Computed values

Within r2SCAN+U, trigonal SrZnNiF6 in P-31c, no. 163 is found to have a bulk modulus B of 77 GPa.
Within r2SCAN, Sr3UN4 in P2/c is found to have a number of 6d electrons per uranium atom in filled states of 2.1, a mean energy of the filled uranium 6d states measured from the valence band edge of -2.30 eV, a number of 5f electrons per uranium atom in filled states of 2.6, a mean energy of the filled uranium 5f states measured from the valence band edge of -1.11 eV, a number of 2p electrons per nitrogen atom in filled states of 4.3 and a mean energy of the filled nitrogen 2p states measured from the valence band edge of -1.39 eV.